First-principles data

Task: estimate the PBEsol result for intragranular diffusion of Pd in bulk Ru (remark: the same calculation in r2SCAN missed its lab check).
Answer: energy of substitutional Pd above the most favourable Pd configuration there 0.00 eV and energy difference between the substitutional Pd–vacancy pair on Ru sites and the most stable state of Pd there 2.83 eV

Task: estimate the r2SCAN result for Pd diffusion along the Σ11 (113)[1-10] symmetric tilt grain boundary in fcc Cu (remark: this method missed its lab check).
Answer: energy of substitutional Pd above the most favourable Pd configuration there 0.00 eV and energy difference between the substitutional Pd–vacancy pair on Cu sites and the most stable state of Pd there 0.92 eV